Formula & Symmetry & Method & Arithmetic mean of the Voigt and Reuss shear moduli [GPa] & Young's modulus (Voigt–Reuss–Hill average) [GPa] & Second-order elastic constant C$_{11}$ [GPa] & Second-order elastic constant C$_{12}$ [GPa] & Second-order elastic constant C$_{13}$ [GPa] & Second-order elastic constant C$_{33}$ [GPa] \\
\hline
Ti$_5$ZnAl$_4$ & No. 123 & PET-MAD-S 1.6 (machine-learned potential) & 65.22 & 163.8 & 194.6 & 45.86 & 92.37 & 156.8 \\